DFT results

Compound & Symmetry & System & Theory & Remark & Result \\
\hline
(110) cubic LaO surface & Fm$\bar{3}$m & 7.2 Å thick film & PBE & doubtful: it includes the strain energy of another functional's geometry & γ$_{surf}$ 1.2 J m-2 \\
monoclinic TaVO$_{5}$ & P2$_{1}$/m & - & HSE06 & - & calculated direct gap E$_{g}$,dir 3.209 eV \\
VSeTe & P-3m1 & sheet, 1 layer & rev-vdW-DF2 & - & mean nearest-neighbour distance 2.564 Å; thickness between the outermost atoms 3.336 Å; a 3.449 Å \\
(11$\bar{2}$0) layered LiTiO$_{2}$ surface & - & 5.8 Å thick film & LDA & - & work function φ 3.1 eV \\
CaCuP & P63/mmc & Mg substituting for Cu, 1 in 8 & LDA & doubtful & density of electronic states g(E) within roughly 0.4 eV on either side of the Fermi level 0.233 states/eV per atom \\
Mg2SnSiO6 & R3 & - & PBE & - & ΔE$_{mix}$ vs. R$\bar{3}$ MgSiO$_{3}$ and R$\bar{3}$ MgSnO$_{3}$ 34.91 meV per atom \\
Mg3CdF8 & Pmmm & neutral Mg vacancy (site 3 of 3), 36-atom cell & PBE & - & maximum local spin moment 0.249 Bohr magnetons \\
rhombohedral GeBi$_{2}$S$_{2}$Te$_{2}$ & R3m & - & rVV10 & - & formation energy per atom -0.2 eV/atom \\